| Crystal | System | Method | Remark | Result |
|---|---|---|---|---|
| HCHO_ad → CH₂_ad + O_ad on the (010) facet of ScSi terminated by both Sc and Si (axis lengths c < a < b) | - | RPBE//rev-vdW-DF2 | not checked against measurements; the program warned about an electronic state | reaction energy (each species adsorbed separately) -0.53 eV |
| low-k OSG Si-O hydrolysis (aqueous, ethylenediamine-assisted, cluster model Si(OSiH₃)₂(CH₃)-OSiH₃) | 3 additional explicit water molecules, 1 M etchant, associative mechanism | LC-ωPBE-D3(BJ)/SMD//B3LYP-D4 | this method missed its lab check; the change with temperature is unreliable | log10 of the Eyring rate per bond in s⁻¹ (80 °C, 1 mol/L of etchant) 1.8 |